methylated amorphous SiO2 as a model for SiOCH, with 2.8 Si–CH3 nm⁻² and 1.4 OH nm⁻², reaction CF3COOH → O2CCF3* + H* (opening one of the surface's Si-O bonds), surface cell area 1.45 nm²
functional: HSE06-D3(BJ)//r2SCAN+rVV10
remark: r2SCAN+rVV10 missed its lab check on barriers; one patch of a glass that a learned potential made; the slab may have a lower form
activation barrier (from the adsorbed state): 1.67 eV
transition-state energy (relative to the separated reactants): 0.87 eV

Si(100)-(2×1), with one Cl on each dimer atom, etch step (*Si)GeCl3 + Cl(g) → *Si• + GeCl4(g) (Cl• breaking the last Ge-Si back bond, from the Ge side; once the site has reacted with 2 Cl2; Ge in place of the reacting Si atom), 1.18 nm² cell
functional: r2SCAN+rVV10
remark: this method missed its lab check on barriers; a lower path may exist; includes the strain of a crowded layer; semilocal DFT tends to lower or remove radicals' barriers
activation barrier (from the adsorbed state): 0.44 eV